Within HSE, substitutional chlorine in diamond-cubic Ge (remark: an unsure finite-size correction; spin-orbit coupling matters here, and is left out; a charge may not be stable; this method missed its lab check) is found to have an ε(+1/0) − E_v of 0.28 eV and a donor ionization energy (+1/0) of 0.47 eV.